First-principles data

- Ga6Se5S, 2D sheet: PBE+D3(BJ) calculated maximum bandgap in the neighbourhood of the Fermi energy 2.015 eV, calculated occupied-unoccupied gap 2.015 eV